Computed values

- TaMoS2Se2 (P-6m2), neutral Se-on-Ta antisite, 24-atom cell: PBE+D3(BJ) mean outward shift of the defect site's first shell of neighbours 0.108 Å, largest shift of a host atom 0.125 Å
- HfTi3Si8 (C222), neutral Ti-on-Si antisite (next to 2 Hf, 9 Si and 3 Ti), 36-atom cell: r2SCAN meta-GGA mean outward shift of the defect site's first shell of neighbours -0.001 Å, largest shift of a host atom 0.146 Å